First-principles data

A neutral Ba interstitial in Ba3Ge2Te6 (I4/mmm) (33-atom cell, from the pure elements) was studied in MACE-MPA-0 (machine-learned potential), where its formation enthalpy equals -1.73 eV. Within PBEsol, a neutral interstitial Cu atom in AgFrF5 (No. 12) (28-atom cell, μi = μi(pure element)) (remark: doubtful) is found to have a formation enthalpy of -1.52 eV. Within PBEsol, the neutral La vacancy (site 2 of 2) in ScLa3O6 (No. 38) (30-atom cell, μi = μi(pure element)) is found to have a formation enthalpy of 12.99 eV. Within LDA, a neutral P-on-Na antisite defect in TlNa2PS4 (No. 121) (32-atom cell, μi = μi(pure element)) (remark: doubtful: it includes the strain energy of another functional's geometry) is found to have a formation enthalpy of 4.01 eV. The neutral Rh vacancy in Zn2Rh2Ba (No. 139) (25-atom cell, μi = μi(pure element)) was studied in PBEsol, where its formation enthalpy equals 0.36 eV. Within HSE06, the neutral Ni vacancy (site 1 of 3) in Ni4IrLa2Sb3 (No. 115) (30-atom cell, μi = μi(pure element)) (remark: doubtful: it includes the strain energy of another functional's geometry) is found to have a formation enthalpy of 0.54 eV. Within r²SCAN, the neutral As vacancy (site 3 of 7) in Ga2In5As7 (No. 160) (42-atom cell, μi = μi(pure element)) (remark: doubtful) is found to have a formation enthalpy of 2.63 eV. The neutral Cs vacancy in Zn3Cs2S4 (No. 72) (36-atom cell, μi = μi(pure element)) was studied in HSE06 (remark: doubtful: it includes the strain energy of another functional's geometry), where its formation enthalpy equals 3.79 eV. Within r2SCAN+SOC, the neutral Sn vacancy in SnInZr2 (No. 123) (32-atom cell, μi = μi(pure element)) is found to have a formation enthalpy of 2.38 eV. A neutral Ti vacancy (site 1 of 3) in Ti5Pt5Ge2Si3 (Imm2) (30-atom cell, from the pure elements) was studied in r²SCAN, where its formation enthalpy equals 4.74 eV. A neutral interstitial N atom in AgLa4Mg3 (No. 123) (32-atom cell, μi = μi(pure element)) was studied in PBEsol, where its formation enthalpy equals -2.54 eV. A neutral Sn-on-Mg antisite defect (next to 12 Mg) in SnYMg14 (No. 187) (32-atom cell, μi = μi(pure element)) was studied in PET-OMAD-S (machine-learned potential), where its formation enthalpy equals -0.43 eV. A neutral K interstitial in AgKC2 (No. 123) (32-atom cell, μi = μi(pure element)) was studied in r²SCAN, where its formation enthalpy equals -0.08 eV. Within vdW-DF2, a neutral Ge-on-Tl antisite defect in MnTl2GeCl6 (No. 148) (30-atom cell, μi = μi(pure element)) (remark: not the ground state; doubtful: it includes the strain energy of another functional's geometry) is found to have a formation enthalpy of 2.90 eV. Within r2SCAN+SOC, a neutral Ag interstitial in Ag6AuPd (No. 187) (24-atom cell, μi = μi(pure element)) (remark: doubtful: it includes the strain energy of another functional's geometry) is found to have a formation enthalpy of 2.74 eV. The neutral O vacancy (next to 1 Mg and 3 Zn) in ordered Mg0.5Zn0.5O (No. 113) (32-atom cell, μi = μi(pure element)) was studied in r²SCAN, where its formation enthalpy equals 4.64 eV. Within MS-PBEl, the neutral Ga vacancy (site 2 of 2) in SnGa2MgN4 (No. 6) (32-atom cell, μi = μi(pure element)) (remark: doubtful: it includes the strain energy of another functional's geometry) is found to have a formation enthalpy of 6.24 eV. Within PBEsol, the neutral Ba vacancy (10-fold site) in SnGaBa2As (No. 2) (30-atom cell, μi = μi(pure element)) (remark: doubtful: a label or description may not fit the structure that was computed) is found to have a formation enthalpy of 3.94 eV. A neutral Sn interstitial in ordered Sn0.6Ge0.4Se2 (No. 2) (30-atom cell, μi = μi(pure element)) was studied in SG4 (remark: doubtful: it includes the strain energy of another functional's geometry), where its formation enthalpy equals -0.76 eV. Within PET-MAD-S 1.6 (machine-learned potential), a neutral Te interstitial in Pb4Se3Te (I4/mmm) (32-atom cell, from the pure elements) is found to have a formation enthalpy of 1.98 eV. Within BLYP, the neutral Al vacancy (next to 6 Al, 3 Mo, 1 Ta and 2 Ti) in Al8Mo2TaTi (No. 44) (36-atom cell, μi = μi(pure element)) (remark: doubtful: it includes the strain energy of another functional's geometry) is found to have a formation enthalpy of 1.04 eV. A neutral Al-on-P antisite in InAlPAs (P-4m2) (32-atom cell, from the pure elements) was studied in PBEsol (remark: doubtful), where its formation enthalpy equals 3.03 eV. The neutral Pd vacancy in Tl2Pd3Se2 (No. 166) (28-atom cell, μi = μi(pure element)) was studied in OFR2 (remark: doubtful: it includes the strain energy of another functional's geometry), where its formation enthalpy equals 0.71 eV. Within r2SCAN+SOC, a neutral interstitial H atom in AlLa3O (No. 221) (40-atom cell, μi = μi(pure element)) is found to have a formation enthalpy of -0.23 eV. The neutral Pb vacancy in PbSr4O5 (No. 79) (40-atom cell, μi = μi(pure element)) was studied in HSE06, where its formation enthalpy equals 1.50 eV. Within PBEsol, the neutral Rh vacancy (site 3 of 3) in PdRh4Sr2Sb3 (No. 115) (30-atom cell, μi = μi(pure element)) is found to have a formation enthalpy of 0.00 eV. A neutral N vacancy (site 4 of 5) in HfZr3NbN5 (R3m) (30-atom cell, from the pure elements) was studied in MACE-MPA-0 (machine-learned potential), where its formation enthalpy equals 2.84 eV. Within rVV10, the neutral In vacancy (site 1 of 5) in ordered In0.625Ga0.375Se0.5S0.5 (No. 156) (48-atom cell, μi = μi(pure element)) is found to have a formation enthalpy of 2.00 eV. Within r²SCAN, the neutral Pb vacancy in PbSr2Ge2 (No. 65) (30-atom cell, μi = μi(pure element)) is found to have a formation enthalpy of 1.02 eV. The neutral Se vacancy (site 1 of 4) in a sheet of TaZr3Se8 (36-atom cell, μi = μi(pure element)) was studied in HSE06 (remark: doubtful: it includes the strain energy of another functional's geometry), where its formation enthalpy equals 2.51 eV. Within r2SCAN+D3(BJ), a neutral Zn-on-Pd antisite in SrPdZnGa2 (I-4m2) (25-atom cell, from the pure elements) is found to have a formation enthalpy of 0.60 eV. Within r²SCAN, the neutral N vacancy (site 4 of 5) in Zr3Hf3CN5 (No. 25) (24-atom cell, μi = μi(pure element)) is found to have a formation enthalpy of 3.65 eV.